Calculated properties

Calculations on the {100}-microfaceted close-packed step (A step) on the (111) surface of nickel disilicide (fluorite structure, unreconstructed, full Si-Ni-Si trilayer termination, single-layer step on vicinal (335), terrace width 12.1 Å, second most stable edge in PBEsol at midpoint chemical potentials, lowest-coordinated edge atom 5-fold Si, 1 excess Si per period relative to bulk and terraces) with r2SCAN+rVV10 on rescaled PBEsol geometries (remark: this method missed its lab check) yield a step formation energy per period (chemical potentials midway between the pure elements' limits) of 1065 meV, a step formation energy per length (chemical potentials midway between the pure elements' limits) of 280.0 meV/Å, a step formation energy per period (Ni-rich, at pure Ni's chemical potential) of 1336 meV and a step formation energy per period (Si-rich, at pure Si's chemical potential) of 793 meV. With RPBE on rescaled PBEsol geometries, we obtain for the {100}-microfaceted close-packed step (A step) on the (111) surface of cobalt disilicide (CaF2-type, no reconstruction, vicinal (223) with 15.2 Å wide terraces ending in a complete Si-Co-Si trilayer, step one trilayer high, lowest-energy edge (PBEsol, mid-range μ), minimum edge CN = 5 on Si, +1 Si per period vs. bulk plus terraces) (remark: the same calculation in r2SCAN+rVV10 missed its lab check) a step formation energy per period (chemical potentials midway between the pure elements' limits) of 819 meV, a step formation energy per length (chemical potentials midway between the pure elements' limits) of 215.1 meV/Å, a step formation energy per period (Co-rich, at pure Co's chemical potential) of 1137 meV and a step formation energy per period (Si-rich, at pure Si's chemical potential) of 501 meV. Calculations on a surface step running in the [010] direction on the (100) facet with aluminum termination of cubic ruthenium aluminide (space group Pm-3m) (unreconstructed single-layer step, vicinal (301) surface, terrace width 8.9 Å, most stable edge termination in PBEsol at mid-range chemical potentials, lowest-coordinated atom 6-fold Al, excess of 0.5 Al atoms per period relative to bulk plus terraces) with RPBE on rescaled PBEsol geometries (remark: the same calculation in r2SCAN+rVV10 missed its lab check) yield a step formation energy per period (chemical potentials midway between the pure elements' limits) of 887 meV, a step formation energy per length (chemical potentials midway between the pure elements' limits) of 293.6 meV/Å, a step formation energy per period (Ru-rich, at pure Ru's chemical potential) of 1202 meV and a step formation energy per period (Al-rich, at pure Al's chemical potential) of 572 meV. Calculations on the close-packed step with a triangular microfacet (type B) between (111) terraces of cubic copper (space group Fm-3m) (non-reconstructed (775) vicinal slab, 1 ML step height, 13.8 Å terrace width) with r2SCAN+rVV10 on rescaled PBEsol geometries (remark: this method missed its lab check) yield a step formation energy per period of 313 meV and a step formation energy per length of 123.8 meV/Å.